diffusion of the pair of substitutional C and a vacancy on Si sites along the (114)[1-10] symmetric tilt grain boundary in C11b WSi2 / DFT-r2SCAN (remark: not checked against measurements) / segregation energy from the same defect in bulk WSi2 (negative if bound) -3.18 eV